First-principles data

Crystal & Symmetry & Functional & Magnetic moment [μB per atom] \\
\hline
Hf3Si2 & P4/mbm & DFT (PBE) & 0.00 \\
MgHgO2 & R-3m & r²SCANh & 0.00 \\